Calculated properties

According to r2SCAN+rVV10, an unsupported 5-cation-layer ZrO2 (101) slab cleaved from the tetragonal P42/nmc phase (H2O adsorbed on both surfaces at 4 per 45 Å² each, indexed to lattice parameters 3.6, 3.6 and 5.2 Å) (remark: not checked against measurements) has an average bond length d_avg in cation layer 1 from the surface (mean of both sides of the slab) of 2.131 Å, an average bond length d_avg in cation layer 2 from the surface (mean of both sides of the slab) of 2.152 Å and an average bond length d_avg in cation layer 3 from the surface (mean of both sides of the slab) of 2.152 Å.
At the r2SCAN+rVV10 level, an unsupported 6-cation-layer (001) slab cleaved from ferroelectric o-HfO2 (Pca21) (2 HF added per 26 Å² cell on each of the two surfaces, polar c axis, (+) and (−) faces those of the as-cut slab) (remark: not checked against measurements; the film left that phase as it relaxed, and what it became depends on the search) shows a bond length averaged over cation layer 1 counting inward from the face toward which the polarization points of 2.099 Å, a bond length averaged over cation layer 2 counting inward from the face toward which the polarization points of 2.110 Å, a bond length averaged over cation layer 3 counting inward from the face toward which the polarization points of 2.108 Å, a bond length averaged over cation layer 4 counting inward from the face toward which the polarization points of 2.108 Å, a bond length averaged over cation layer 5 counting inward from the face toward which the polarization points of 2.110 Å and a bond length averaged over cation layer 6 counting inward from the face toward which the polarization points of 2.096 Å.
According to r2SCAN+rVV10, an M-phase (P21/c) Hf0.5Zr0.5O2 (010) film with 2 layers of metal ions and vacuum on both sides (alternating Hf/Zr atomic layers, clean surfaces) (remark: not checked against measurements; it may have no barrier to the lower form; only metastable) has an average bond distance in metal layer 1 counting from the face with the higher vacuum energy of 2.074 Å and an average bond distance in metal layer 2 counting from the face with the higher vacuum energy of 2.037 Å.